formula, space group, system, functional, c-axis κl at T = 600 K obtained by solving the BTE at the HSE06 level [W/m-K]
strontium yttrium oxide, Pnma, temperature: 600, hybrid DFT (HSE06), 1.54
orthorhombic strontium hafnate, Pnma, temperature: 600, hybrid DFT (HSE06), 2.47
CaY₂O₄, Fd3̄m, temperature: 600, hybrid DFT (HSE06), 7.49
Ca3Al2O6, I4/mmm, temperature: 600, hybrid DFT (HSE06), 2.54